NH2 on clean Ir(111), undissociated, 0.98 molecules/nm² | rev-vdW-DF2 | shortest N-Ir bond length between adsorbate and surface: 2.10 angstrom
3C-SiC (F-43m) with Sb on 3.7% of the C sites (1.8×10²¹ cm⁻³), periodic array of neutral dopants, at the undoped r2SCAN lattice, no spin-orbit coupling | TASK on r2SCAN geometries (remark: not checked against measurements) | calculated E_g (undoped host): 1.990 eV
aqueous-phase [MoO3(C6H4NO2)(H2O)]−, distorted octahedral, singlet, ligand bound by 1 carboxyl O and 1 ring N; ligand, in any protonation state: picolinate | ωB97M-V/SMD//B3LYP-D4 with no outer waters | Mo–O(carboxy) WBI: 0.32 | Mo–N(ring) WBI: 0.24 | minimum Wiberg index of the Mo=O bonds: 1.49 | highest Mo–oxo Wiberg bond order: 1.55 | WBI(Mo–OH₂): 0.14
abstraction ZrCl4(g) + SiCl3(g) → ZrCl3(g) + SiCl4(g) | r2SCAN-D4//ωB97X-D3(BJ) (remark: the same calculation in ωB97M-V missed its lab check on transition metals' reaction enthalpies) | enthalpy change of the reaction at 298 K: 38.3 kJ/mol
(2×2)-O_hcp/Ru(0001) at θ_O = 0.25, B atom (in BCl2; bonded to 2 Cl, and to O of the surface) of reacted BCl3 (split into BCl2 (on O and Ru) and Cl (on Ru)), coverage = 0.99/nm2 | PBEsol ΔSCF on r2SCAN+rVV10 geometries (remark: its lab check passed, but had no case like this; other products may be lower) | binding energy of the B 1s photoemission line (zero at the Fermi level, calibrated using one measured line): 191.43 eV
reaction SiH(OH)(g) + e⁻ → Si(OH)⁺(g) + H(g) + 2e⁻ | B2GP-PLYP-D3(BJ)//ωB97X-D3(BJ) (remark: not checked against measurements) | reaction threshold energy from thermochemistry at 0 K: 9.63 eV
the gas-phase dissociative electron attachment e⁻ + VOCl3 → VCl3 + O⁻ | B2GP-PLYP-D3(BJ)//ωB97X-D3(BJ) (remark: not checked against measurements) | reaction threshold energy from thermochemistry at 0 K: 5.15 eV
SbCl2 + O⁺ + 2e⁻ channel in the electron ionization of gas-phase SbOCl2 | B2GP-PLYP-D3(BJ)//ωB97X-D3(BJ) (remark: not checked against measurements) | reaction threshold energy from thermochemistry at 0 K: 16.49 eV
gas-phase reaction AlBr3(PMe3) → AlBr3 + PMe3 | a collision-limit estimate on ωB97M(2)//PBE0-D3(BJ) (remark: not checked against measurements) | upper bound on log10(k∞/s⁻¹) at 200 °C: 1.9 | upper bound on log10(k∞/s⁻¹) at 300 °C: 4.9 | upper bound on log10(k∞/s⁻¹) at 400 °C: 6.9
gas-phase dissociation TaCl4(OMe)⁻ → TaCl3(OMe) + Cl⁻ | ωB97M-V//ωB97X-D3(BJ) (remark: not checked against measurements) | dissociation energy D_0: 2.51 eV
Al (aluminum) (space group No. 225), substitutional Cr on the Al site at the 1/2⟨110⟩ edge dislocation, 1/2⟨110⟩(111) slip system, dislocation line along ⟨112⟩, one defect every 9.8 Å along the dislocation | DFT-PBEsol | d_NN(Cr) in the bulk: 2.75 angstrom | Löwdin partial charge of Cr in bulk material: 0.50 e | Hirshfeld magnetic moment of Cr in the bulk: 1.40 Bohr magnetons
gas-phase protolysis Hf(N(CH3)2)4 + HCl → Hf(N(CH3)2)3Cl + HN(CH3)2 | PBE0-D3(BJ)//ωB97X-D3(BJ) (remark: the same calculation in ωB97M-V missed its lab check on transition metals' reaction enthalpies) | enthalpy change of the reaction at 298 K: -117.4 kJ/mol
atomic O adsorbed on TiN(111), with a full layer of O in the places of the next N, and H on one O in three, adsorbate loading of 1.08 per nm² | vdW-DF2 (remark: not checked against measurements; an idealized termination; a bond of the surface opens) | E_ad (negative values indicate attraction to the surface): -6.85 eV | ΔE_ads relative to ½ O2(g): -4.16 eV
amorphous multicomponent oxide with In, Ga and Zn cations in a mole ratio of 2:1:1, In atom (neighbours O at 2.06, 2.16, 2.17 and 2.21 Å; H at 1.78 Å; nearest metal Zn at 3.09 Å; 1.78 Å from the defect) at interstitial H (charge -1; as H on metal; nearest metals In at 1.8 Å, In at 2.3 Å, Zn at 2.4 Å, Zn at 3.0 Å and Zn at 3.1 Å) | r2SCAN ΔSCF (remark: not checked against measurements; a learned potential made the glass; usually not the lowest form at this charge; without the cell's charged background, about 0.2 eV higher per unit of positive charge) | In 3d core-level binding energy shift relative to the In average in the defect-free film: -0.07 eV
wurtzite GaN (space group P63mc), vacancy of Ga next to interstitial H, charge -1, spin 1/2, about C1 symmetry, nucleus: Ga with 4 N at 1.93 to 1.96 Å, 1.93 Å from the atom with the most spin | DD-PBE0 on HSE06 geometries | C_Q(⁶⁹Ga): 13.5 MHz | integrated spin magnetization in the atom's Voronoi volume: -0.005 electrons
the reaction TiI4* + SiCl3* → TiI3* + SiCl3I* on Si-terminated TiSi(210) (axes b < c < a) | r2SCAN+rVV10//rev-vdW-DF2 (remark: this method puts whole depositions too far uphill) | reaction energy relative to isolated adsorbed species, without coadsorbate interactions: 1.35 eV
amorphous In-Ga mixed oxide with a molar In-to-Ga ratio of 3:1, In atom (neighbours O at 2.09, 2.13, 2.14, 2.15 and 2.24 Å; nearest metal Ga at 2.98 Å; 2.21 Å from the defect) at an O vacancy (charge +1; the missing O was bonded to 1 In and 2 Ga; nearest metals Ga at 1.7 Å, Ga at 2.2 Å, In at 2.2 Å, In at 3.2 Å and Ga at 3.2 Å) | LAK on r2SCAN geometries (remark: a learned potential made the glass; this form is never the stable one in HSE06) | s-orbital spin population in the atom's PAW sphere: 0.008 electrons | on-site p spin magnetisation within the PAW radius: 0.021 electrons | d contribution to the atomic spin moment inside the PAW sphere: 0.016 electrons
the reaction SiCl3OC(CH3)(CHC(CH3)(O))* → acac* + SiCl3* on Si-terminated PtSi(011) (axes b < a < c), acac: acetylacetonate | optB88-vdW//rev-vdW-DF2 (remark: the same calculation in rev-vdW-DF2 missed its lab check; only an estimate, as no saddle converged) | transition-state energy referenced to the vapor-phase reactant: -1.37 eV
electron-impact ion-pair formation from gas-phase TaO(NH2) giving Ta(NH2)⁺ and O⁻ | ωB97M-V//ωB97X-D3(BJ) (remark: not checked against measurements; spin-contaminated; a ground state's spin is unsure) | reaction threshold energy from thermochemistry at 0 K: 13.39 eV
lone Ti adatom at a step of Mo(110) whose edge runs along a close-packed row | transition-state theory on RPBE with r2SCAN+rVV10's prefactor (remark: the same calculation in r2SCAN+rVV10 missed its lab check on barriers) | intralayer hop rate per path on the terrace, 25 °C: 6.8e+06 s⁻¹ | intralayer hop rate per path on the terrace, 100 °C: 9.3e+07 s⁻¹ | intralayer hop rate per path on the terrace, 250 °C: 1.8e+09 s⁻¹ | intralayer hop rate per path on the terrace, 400 °C: 9.7e+09 s⁻¹
Ti5Si3 (pentatitanium trisilicide) (space group No. 193), Ti-site Li (LiTi), most favorable crystallographically distinct site | PBEsol on r2SCAN geometries (remark: not checked against measurements) | E_sol(Li), μ_Li = E_bulk(Li), μ_Ti = E_bulk(Ti): 1.56 eV
Si(100)-(2×1), with one Cl on each dimer atom, etch step (*Si)2SiCl2 → the surface without it + SiCl2(g) (SiCl2 leaving; once the site has reacted with 1 HCl), 1.18 nm² cell | r2SCAN+rVV10 (remark: includes the strain of a crowded layer) | ΔE_ZPE for the activation barrier: -0.06 eV | zero-point correction to the reaction energy to the separated products: -0.10 eV
underdense amorphous InGaZnO4 of density 5.53 g/cm³, O atom (neighbours Ga at 1.81 Å (which has 4 O), Zn at 1.92 Å (4 O), In at 2.17 Å (4 O); 3.32 Å from the defect) at an O vacancy (charge 0; the missing O was bonded to 2 In and 1 Ga; nearest metals In at 1.5 Å, Ga at 1.7 Å, In at 2.5 Å, Zn at 3.2 Å and In at 3.5 Å), smeared by 1 eV, energy axis anchored to the peak position measured for ZnO | LAK with a full core hole on r2SCAN geometries (remark: such values missed their lab check; a learned potential made the glass) | O K-edge XANES onset energy at σ = 0.25 Mb: 532.06 eV | intensity-weighted mean energy of the O K-edge absorption (528–548 eV): 538.79 eV | photon energy of the 1st of 3 absorption maxima at the oxygen K edge: 533.3 eV | O K-edge absorption peak energy (2nd of 3 peaks): 538.5 eV | energy position of peak 3 of 3 in the O K-edge absorption spectrum: 543.0 eV
the gas-phase reaction [La(vinyl)3]2 → 2 La(vinyl)3 | ωB97M-V//PBE0-D3(BJ) (remark: not checked against measurements) | reaction enthalpy for dissociation at 298 K: 192.7 kJ/mol | ΔG (298 K, 1 bar): 130 kJ/mol | ΔG (500 K, 1 bar): 88 kJ/mol | ΔG (700 K, 1 bar): 47 kJ/mol
amorphous SiO2 with 4.1 Si-CH3 per nm², surface O atom (bonded to 2 Si; 1.6 Å below the surface's top heavy atom; one of 14 alike) | r2SCAN on r2SCAN+rVV10 geometries (remark: one small patch, and a learned potential made the glass) | Bader charge on O in the ground state: -1.64 e | atoms-in-molecules (AIM) charge on O with the core vacancy present and its charge counted: -0.92 e | range of initial-state O 1s core-level shifts among like atoms (max − min): 0.63 eV
the Si vacancy on Si-terminated MnP-type RhSi(001), ideal cut, lowest-energy termination | r2SCAN + transition-state theory with r2SCAN vibrations (remark: this method missed its lab check on pure metals' adatoms; this ideal face wouldn't be stable in equilibrium) | log₁₀(D_∥ / cm² s⁻¹) of the defect at 300 °C, parallel to [010]: -10.8
α-alumina, O-site Se (SeO), charge q = 0, n_def = 1×10²⁰ cm⁻³ | HSE06 (partly with r2SCAN force constants) + T-matrix and Boltzmann transport (remark: the same calculation in r2SCAN missed its lab check) | average rate of phonon scattering by defects at 2 THz from bond-stiffness changes alone: 0.85 ns⁻¹ | average rate of phonon scattering by defects at 3 THz from bond-stiffness changes alone: 5.0 ns⁻¹ | average rate of phonon scattering by defects at 4 THz from bond-stiffness changes alone: 21 ns⁻¹ | average rate of phonon scattering by defects at 6 THz from bond-stiffness changes alone: 210 ns⁻¹ | average rate of phonon scattering by defects at 8 THz from bond-stiffness changes alone: 180 ns⁻¹ | average rate of phonon scattering by defects at 12 THz from bond-stiffness changes alone: 210 ns⁻¹
gas-phase reaction SiBr4 + HCl → SiBr3Cl + HBr | ωB97M-V//ωB97X-D3(BJ) | ratio of the Eckart tunneling-corrected to the uncorrected rate constant for the highest TS at 100 °C: 1.1 | ratio of the Eckart tunneling-corrected to the uncorrected rate constant for the highest TS at 200 °C: 1.1 | ratio of the Eckart tunneling-corrected to the uncorrected rate constant for the highest TS at 300 °C: 1 | ratio of the Eckart tunneling-corrected to the uncorrected rate constant for the highest TS at 400 °C: 1
rupture of the silicon-silicon dimer bond of SiH-Si by the aqueous HF2⁻ anion in a model silicon cluster (a nine-atom cage taken from Si(100) and passivated with hydrogen), 3 additional explicit water molecules, 1 M etchant, associative mechanism | ωB97M-V/SMD//B3LYP-D4 (remark: this method missed its lab check) | ΔG(separated reactants → reactant complex) at 25 °C: 29.0 kJ/mol | first transition-state free energy referenced to the reactants at infinite separation (silicon–fluorine bond formation, 25 °C): 71.0 kJ/mol | Gibbs free energy of the first intermediate (adduct) relative to the separated reactants at 25 °C: 61.0 kJ/mol | ΔG(IM2) relative to isolated reactants (bond cleaved, new group on central atom, T = 25 °C): 67.1 kJ/mol | ΔG(TS3, H transfer) vs. separated reactants at 25 °C: 73.5 kJ/mol | ΔG(separated reactants → product complex) at 25 °C: -61.6 kJ/mol
zinc-blende boron nitride, Ti interstitial defect (Ti_i) | DFT (r2SCAN) | d_min(Ti–N), q = +4: 1.74 angstrom | d_min(Ti–N), q = +2: 1.64 angstrom | d_min(Ti–B), q = 0: 1.88 angstrom | d_min(Ti–B), q = -1: 1.86 angstrom
gaseous pentamethylcyclopentadiene (C5Me5H), C atom (bonded to 3 C; C-C 1.35 to 1.49 Å; one of 2 alike), gas phase, single molecule | PBEsol ΔSCF on r2SCAN+rVV10 geometries | C 1s BE (vs. E_vac, one-point calibration to experiment): 289.72 eV | C 1s binding energy shift relative to C bonded to 4 H in gas-phase CH4: -1.12 eV
Pd2Si (palladium silicide) (space group No. 189), freestanding 0.56 nm (10-10) film, 7 atomic planes, both surfaces ending in Pd 0.34 Å above the adjacent Si plane as cut | PBEsol on rescaled r2SCAN geometries (remark: this method missed its lab check on elements' work functions) | WF: 4.80 eV